Simulation summary

RPBE ΔSCF on r2SCAN+rVV10 geometries run on bare Cu(100), surface Cu atom (bonded to 8 Cu, and to Cl of the adsorbate; 0.1 Å above the adsorbate-free surface's top heavy atom; one of 3 alike) beside reacted SiHCl3 (split into Cl2HSi (on Cu) and Cl (on Cu)), coverage 0.99 per nm² (remark: its lab check passed, but had no case like this; other products may be lower) finished: Cu 2p3/2 binding energy (referenced to the Fermi level, calibrated to one measured line) = 932.49 eV, EB(Cu 2p3/2) − EB(substrate Cu 2p3/2) = -0.32 eV